SrSn3O4 [P-62c] by r2SCAN meta-GGA → calculated Eg^dir (with SOC) 2.00 eV
Ti4N3 [Cmmm] by r2SCAN meta-GGA → a-axis resistivity at 300 K 29 uOhm cm, resistivity ρb at T = 300 K 35 uOhm cm, c-axis resistivity at 300 K 27 uOhm cm
LaBiCu2O2Se2 [P4mm] by r2SCAN meta-GGA → optical permittivity ε_opt 10.3, lattice contribution to the permittivity ε_latt 40.2, n 3.21, double refraction 0.342, reflectivity below the band gap 0.276, αel 25.6 Å³ per formula unit
PS3F [Pc] by r2SCAN and r2SCAN+rVV10 (remark: signs depend on the cell's orientation) → linear electro-optic coefficient r11 -13.5 pm/V, linear electro-optic coefficient r21 1.90 pm/V, linear electro-optic coefficient r42 1.38 pm/V, linear electro-optic coefficient r33 -1.09 pm/V, linear electro-optic coefficient r51 -0.87 pm/V, linear electro-optic coefficient r62 0.77 pm/V
Cs2UO2Se2 [C2/m], temp. 600 K by r2SCAN+rVV10 → wavenumber below which vibrational modes carry 50% of the heat current 33 cm-1, wavenumber below which vibrational modes carry 90% of the heat current 155 cm-1
Ga2Te3 [Imm2], at 600 K by r2SCAN+rVV10 → cubic-to-harmonic force ratio in percent at classical thermal displacements 27, four-phonon scattering as a percentage of all scattering of heat-carrying phonons 22, percentage of κ_lat carried by phonon coherences 4
Ca2NbN3 [C2/c], electrons by r2SCAN+SOC → S at carrier concentration 1e+18 cm⁻³ and T = 600 K -582 μV K⁻¹, S at carrier concentration 1e+19 cm⁻³ and T = 600 K -384 μV K⁻¹, S at carrier concentration 1e+20 cm⁻³ and T = 600 K -197 μV K⁻¹, S at carrier concentration 1e+21 cm⁻³ and T = 600 K -66 μV K⁻¹
SrCu(SO4)2 [P-1], temp. 300 K by r2SCAN meta-GGA → median vg of heat-carrying phonons along the direction of lowest κ 1.4 km s⁻¹, median lifetime of the phonons responsible for heat conduction along the hardest heat-flow direction 1.9 ps